crystal  symmetry  method  result
Nb6VRu5  Cmmm  r2SCAN  ρλ along the worst axis 20.3 ×10⁻¹⁶ Ω m²
tetragonal Ca₂ScPt₄Al₃  P-4m2  r2SCAN  ρλ along the worst axis 52.1 ×10⁻¹⁶ Ω m²
tetragonal Sc₂ZnGa₂  P4/mbm  r2SCAN  ρλ along the worst axis 18.7 ×10⁻¹⁶ Ω m²
K3NaMn2Cl9  P-3m1  r²SCAN+U+rVV10  ρλ along the worst axis 388 ×10⁻¹⁶ Ω m²; charge-current spin polarization P_j 100 %
Ca3LaSe4  I4/mmm  r²SCAN+rVV10  ρλ along the worst axis 38.2 ×10⁻¹⁶ Ω m²
Mg3Ga2Al3  P63/mmc  r2SCAN  ρλ along the worst axis 23.6 ×10⁻¹⁶ Ω m²
hexagonal Sc₆IrBi₂  P-62m  r2SCAN  ρλ along the worst axis 77.6 ×10⁻¹⁶ Ω m²; charge-current spin polarization P_j 72 %
orthorhombic Sc₆Ru₅  Immm  r2SCAN  ρλ along the worst axis 16.6 ×10⁻¹⁶ Ω m²
tetragonal MgHf₂Ir₃  P4/mmm  r2SCAN  ρλ along the worst axis 30.6 ×10⁻¹⁶ Ω m²
monoclinic Ni₅As  C2/m  r2SCAN  ρλ along the worst axis 20.8 ×10⁻¹⁶ Ω m²
monoclinic Tl₃Mn₂Br₈  C2/m  r²SCAN+U+rVV10  ρλ along the worst axis 388 ×10⁻¹⁶ Ω m²; charge-current spin polarization P_j 100 %
monoclinic Pd₃CuAs  P2₁/m  r2SCAN  ρλ along the worst axis 23.4 ×10⁻¹⁶ Ω m²
Y4AuTe2S  P2/m  r²SCAN+rVV10  ρλ along the worst axis 47.5 ×10⁻¹⁶ Ω m²
orthorhombic Y₅Cr₂C₇  Cmmm  r2SCAN  ρλ along the worst axis 610 ×10⁻¹⁶ Ω m²
rhombohedral Ba₂Mg₁₅Zn₂  R-3m  r2SCAN  ρλ along the worst axis 26.8 ×10⁻¹⁶ Ω m²
monoclinic CaFe₂Ge₂  C2/m  r2SCAN  ρλ along the worst axis 64.0 ×10⁻¹⁶ Ω m²